| Crystal | Symmetry | Functional | Result |
|---|---|---|---|
| Rb2Sr2NpS6 | C2/m | r²SCAN+rVV10 | electron effective mass for density of states calculations 4.3 m_0; effective density of states at the conduction band edge at room temperature 2.2e+20 per cm³; energy distance to the next-lowest conduction band with the same spin orientation 0.04 eV; mh 2.6 m_0; effective hole mass for density of states calculations 2.7 m_0; Nv at room temperature 1.1e+20 per cm³ |
| C₈H₆O₂N₂S₄ | P1̄ | r²SCAN+rVV10 | electron effective mass for density of states calculations 2.6 m_0; effective density of states at the conduction band edge at room temperature 1.1e+20 per cm³; CB1–CB2 separation 1.74 eV; mh 0.85 m_0; effective hole mass for density of states calculations 1.6 m_0; Nv at room temperature 5.2e+19 per cm³ |
| Rb₂TlF₃ | C2/m | DFT-r2SCAN | electron effective mass for density of states calculations 0.95 m_0; effective density of states at the conduction band edge at room temperature 2.3e+19 per cm³; CB1–CB2 separation 0.53 eV; mh 4.2 m_0; effective hole mass for density of states calculations 6.2 m_0; Nv at room temperature 3.8e+20 per cm³ |
| Ba₂SrO₃ | Fddd | DFT-r2SCAN | electron effective mass for density of states calculations 1.2 m_0; effective density of states at the conduction band edge at room temperature 3.3e+19 per cm³; CB1–CB2 separation 0.00 eV; mh 1.1 m_0; effective hole mass for density of states calculations 6.1 m_0; Nv at room temperature 3.8e+20 per cm³ |
| PrHf₃F₁₅ | R3m | DFT-r2SCAN | electron effective mass for density of states calculations 26 m_0; effective density of states at the conduction band edge at room temperature 3.3e+21 per cm³; CB1–CB2 separation 0.00 eV; mh 24 m_0; effective hole mass for density of states calculations 16 m_0; Nv at room temperature 1.6e+21 per cm³ |
| SrSc₂O₄ | Cmcm | DFT-r2SCAN | electron effective mass for density of states calculations 0.87 m_0; effective density of states at the conduction band edge at room temperature 2e+19 per cm³; CB1–CB2 separation 0.23 eV; mh 3.5 m_0; effective hole mass for density of states calculations 5.6 m_0; Nv at room temperature 3.3e+20 per cm³ |
| Al₂Sn(BO₃)₂F₂ | I4₁/amd | DFT-r2SCAN | electron effective mass for density of states calculations 2.1 m_0; effective density of states at the conduction band edge at room temperature 7.8e+19 per cm³; CB1–CB2 separation 0.00 eV; mh 4.8 m_0; effective hole mass for density of states calculations 8.8 m_0; Nv at room temperature 6.5e+20 per cm³ |
| LaAuTe2 | P-421m | r²SCAN+rVV10 | electron effective mass for density of states calculations 0.24 m_0; effective density of states at the conduction band edge at room temperature 2.9e+18 per cm³; CB1–CB2 separation 1.11 eV; mh 0.44 m_0; effective hole mass for density of states calculations 0.73 m_0; Nv at room temperature 1.6e+19 per cm³ |
| RbK3S2 | P-4m2 | r²SCAN+rVV10 | electron effective mass for density of states calculations 0.37 m_0; effective density of states at the conduction band edge at room temperature 5.6e+18 per cm³; CB1–CB2 separation 0.85 eV; mh 6.5 m_0; effective hole mass for density of states calculations 6.0 m_0; Nv at room temperature 3.7e+20 per cm³ |
| Sc₂(TeO₃)₃ | P2₁/c | DFT-r2SCAN | electron effective mass for density of states calculations 4.7 m_0; effective density of states at the conduction band edge at room temperature 2.6e+20 per cm³; CB1–CB2 separation 0.00 eV; mh 6.9 m_0; effective hole mass for density of states calculations 9.1 m_0; Nv at room temperature 6.8e+20 per cm³ |
| α-KHF2 | I4/mcm | DFT-r2SCAN | electron effective mass for density of states calculations 0.58 m_0; effective density of states at the conduction band edge at room temperature 1.1e+19 per cm³; CB1–CB2 separation 2.72 eV; mh 6.5 m_0; effective hole mass for density of states calculations 10 m_0; Nv at room temperature 8.1e+20 per cm³ |
| Rb₂RhTe₃O₁₂ | R3̄m | DFT-r2SCAN | electron effective mass for density of states calculations 8.5 m_0; effective density of states at the conduction band edge at room temperature 6.2e+20 per cm³; energy distance to the next-lowest conduction band with the same spin orientation 1.36 eV; mh 2.6 m_0; effective hole mass for density of states calculations 3.3 m_0; Nv at room temperature 1.5e+20 per cm³ |
| TlCu₂BrCl₂ | P2₁/m | r²SCAN+rVV10 | electron effective mass for density of states calculations 0.61 m_0; effective density of states at the conduction band edge at room temperature 1.2e+19 per cm³; CB1–CB2 separation 1.20 eV; mh 6.1 m_0; effective hole mass for density of states calculations 7.5 m_0; Nv at room temperature 5.2e+20 per cm³ |
| KTlPb2Br6 | R3 | r²SCAN+rVV10 | electron effective mass for density of states calculations 2.7 m_0; effective density of states at the conduction band edge at room temperature 1.1e+20 per cm³; CB1–CB2 separation 0.00 eV; mh 0.50 m_0; effective hole mass for density of states calculations 0.48 m_0; Nv at room temperature 8.3e+18 per cm³ |
| trirutile-type NiSb₂O₆ | - | r²SCAN+U | electron effective mass for density of states calculations 0.28 m_0; effective density of states at the conduction band edge at room temperature 3.8e+18 per cm³; energy distance to the next-lowest conduction band with the same spin orientation 2.12 eV; mh 13 m_0; effective hole mass for density of states calculations 17 m_0; Nv at room temperature 1.7e+21 per cm³ |
| AuAlAt₄ | I4̄ | r²SCAN+rVV10 | electron effective mass for density of states calculations 0.18 m_0; effective density of states at the conduction band edge at room temperature 2e+18 per cm³; CB1–CB2 separation 1.20 eV; mh 1.1 m_0; effective hole mass for density of states calculations 2.6 m_0; Nv at room temperature 1.1e+20 per cm³ |
| AcBeAlO₄ | I4̄ | DFT-r2SCAN | electron effective mass for density of states calculations 0.42 m_0; effective density of states at the conduction band edge at room temperature 6.8e+18 per cm³; CB1–CB2 separation 2.19 eV; mh 1.9 m_0; effective hole mass for density of states calculations 4.3 m_0; Nv at room temperature 2.3e+20 per cm³ |
| Li₄TiIrO₆ | C2 | DFT-r2SCAN | electron effective mass for density of states calculations 5.5 m_0; effective density of states at the conduction band edge at room temperature 3.3e+20 per cm³; energy distance to the next-lowest conduction band with the same spin orientation 1.84 eV; energy distance to the bottom of the conduction band of opposite spin 1.92 eV; mh 3.7 m_0; effective hole mass for density of states calculations 2.9 m_0 |
| CsLiLa₂Se₄ | Cmcm | r²SCAN+rVV10 | electron effective mass for density of states calculations 0.84 m_0; effective density of states at the conduction band edge at room temperature 1.9e+19 per cm³; CB1–CB2 separation 0.00 eV; mh 1.5 m_0; effective hole mass for density of states calculations 2.7 m_0; Nv at room temperature 1.1e+20 per cm³ |
| Ca₃LaSb₃ | P2₁3 | r²SCAN+rVV10 | electron effective mass for density of states calculations 7.9 m_0; effective density of states at the conduction band edge at room temperature 5.6e+20 per cm³; CB1–CB2 separation 0.00 eV; mh 0.36 m_0; effective hole mass for density of states calculations 0.69 m_0; Nv at room temperature 1.4e+19 per cm³ |
| Pb4O2SBr2 | C2/m | r²SCAN+rVV10 | electron effective mass for density of states calculations 0.30 m_0; effective density of states at the conduction band edge at room temperature 4.2e+18 per cm³; CB1–CB2 separation 1.14 eV; mh 1.2 m_0; effective hole mass for density of states calculations 2.4 m_0; Nv at room temperature 9.4e+19 per cm³ |
| C₃H₅N₉O₄ | P2₁/m | r²SCAN+rVV10 | electron effective mass for density of states calculations 14 m_0; effective density of states at the conduction band edge at room temperature 1.3e+21 per cm³; CB1–CB2 separation 0.05 eV; mh 4.4 m_0; effective hole mass for density of states calculations 5.3 m_0; Nv at room temperature 3e+20 per cm³ |
| delafossite CuFeO₂ | - | r²SCAN+U | electron effective mass for density of states calculations 2.7 m_0; effective density of states at the conduction band edge at room temperature 1.1e+20 per cm³; energy distance to the next-lowest conduction band with the same spin orientation 0.07 eV; mh 3.6 m_0; effective hole mass for density of states calculations 12 m_0; Nv at room temperature 1e+21 per cm³ |
| BaLaCrTiO₆ | F4̄3m | r²SCAN+U | electron effective mass for density of states calculations 2.1 m_0; effective density of states at the conduction band edge at room temperature 7.7e+19 per cm³; energy distance to the next-lowest conduction band with the same spin orientation 0.34 eV; mh 3.1 m_0; effective hole mass for density of states calculations 4.1 m_0; Nv at room temperature 2.1e+20 per cm³ |
| SrZnPoO₅ | C2/c | DFT-r2SCAN | electron effective mass for density of states calculations 0.37 m_0; effective density of states at the conduction band edge at room temperature 5.6e+18 per cm³; CB1–CB2 separation 1.81 eV; mh 2.7 m_0; effective hole mass for density of states calculations 7.1 m_0; Nv at room temperature 4.8e+20 per cm³ |
| paraelectric SbSI | - | r²SCAN+rVV10 | electron effective mass for density of states calculations 1.3 m_0; effective density of states at the conduction band edge at room temperature 3.7e+19 per cm³; CB1–CB2 separation 0.00 eV; mh 0.99 m_0; effective hole mass for density of states calculations 4.8 m_0; Nv at room temperature 2.7e+20 per cm³ |
| NaTl₂Cr₃F₁₂ | C2/m | r²SCAN+U | electron effective mass for density of states calculations 8.5 m_0; effective density of states at the conduction band edge at room temperature 6.3e+20 per cm³; energy distance to the next-lowest conduction band with the same spin orientation 0.16 eV; mh 22 m_0; effective hole mass for density of states calculations 13 m_0; Nv at room temperature 1.1e+21 per cm³ |
| La₄PtN₂Te₂ | C2/m | r²SCAN+rVV10 | electron effective mass for density of states calculations 1.6 m_0; effective density of states at the conduction band edge at room temperature 5e+19 per cm³; CB1–CB2 separation 0.85 eV; mh 0.86 m_0; effective hole mass for density of states calculations 1.8 m_0; Nv at room temperature 6.1e+19 per cm³ |
| KNa₂CeCl₈ | P2/m | r²SCAN+rVV10 | electron effective mass for density of states calculations 5.2 m_0; effective density of states at the conduction band edge at room temperature 2.9e+20 per cm³; energy distance to the next-lowest conduction band with the same spin orientation 0.32 eV; mh 0.39 m_0; effective hole mass for density of states calculations 4.4 m_0; Nv at room temperature 2.3e+20 per cm³ |
| CaLa₂Se₄ | Cmcm | r²SCAN+rVV10 | electron effective mass for density of states calculations 1.0 m_0; effective density of states at the conduction band edge at room temperature 2.5e+19 per cm³; CB1–CB2 separation 0.00 eV; mh 0.99 m_0; effective hole mass for density of states calculations 2.5 m_0; Nv at room temperature 9.8e+19 per cm³ |
| C₁₃H₁₈N₂O | P2₁ | r²SCAN+rVV10 | electron effective mass for density of states calculations 3.4 m_0; effective density of states at the conduction band edge at room temperature 1.6e+20 per cm³; CB1–CB2 separation 0.18 eV; mh 46 m_0; effective hole mass for density of states calculations 16 m_0; Nv at room temperature 1.5e+21 per cm³ |
| Tl₂NiHfO₆ | R3 | r²SCAN+U | electron effective mass for density of states calculations 0.30 m_0; effective density of states at the conduction band edge at room temperature 4.1e+18 per cm³; energy distance to the next-lowest conduction band with the same spin orientation 1.62 eV; mh 3.1 m_0; effective hole mass for density of states calculations 3.8 m_0; Nv at room temperature 1.9e+20 per cm³ |